{"compound": "PbBrCl", "space_group": "P-421m", "system": "2 + 2 superlattice", "method": "PBE", "remark": "doubtful", "electron band mass [m_e]": 0.57}
{"compound": "Te2W", "system": "sheet, 180°-twisted bilayer, Te-on-W stacking", "method": "PBEsol", "VBM depth below vacuum [eV]": 4.65}
{"compound": "GaInS2", "space_group": "No. 31", "method": "GW (G0W0@PBE)", "calculated Eg [eV]": 2.00}
{"compound": "S2Ta", "system": "sheet, bilayer, 180° twist, S on top of S", "method": "PBE+D3(BJ)", "workfunction [eV]": 5.08}
{"compound": "rock-salt CaSe", "method": "PBE", "mh* (harmonic average over directions) [m_e]": 0.384}
{"compound": "SSe2TeZn4", "space_group": "No. 6", "system": "superlattice, 1/1 stacking", "method": "PBEsol", "D_calc [g/cm3]": 5.272, "mean nearest-neighbor separation [Å]": 2.402, "lattice constant a [Å]": 6.577, "unit-cell parameter b [Å]": 4.004, "c [Å]": 6.926, "angle β between the conventional lattice vectors a and c [degrees]": 90.01}
{"compound": "BrClNi", "system": "sheet", "method": "MS2", "magnetic moment per atom [μB per atom]": 0.67}
{"compound": "S2Se2SnTi", "space_group": "No. 156", "system": "superlattice, 2/2 stacking", "method": "SevenNet-l3i5+D3(BJ) (machine-learned potential)", "bulk modulus [GPa]": 40}
{"compound": "VS2", "system": "sheet, two layers, turned 180°, S over V", "method": "PBE+D3(BJ)", "lattice constant a [Å]": 3.136, "mean nearest-neighbor separation [Å]": 2.343, "vertical distance between the top and bottom atoms [Å]": 8.840, "interlayer separation d (center to center) [Å]": 5.854}
{"compound": "ScInN2", "space_group": "I41/amd", "method": "PBEsol", "volume per atom [Å^3/atom]": 11.9}
{"compound": "N3Nb2Ta", "space_group": "No. 8", "method": "PBE", "enthalpy of formation [eV atom⁻¹]": -1.17}
{"compound": "Co4GeHf2Si", "space_group": "No. 123", "system": "superlattice, 1/1 stacking", "method": "r2SCAN", "remark": "doubtful: it includes the strain energy of another functional's geometry", "enthalpy of formation [eV atom⁻¹]": -0.21}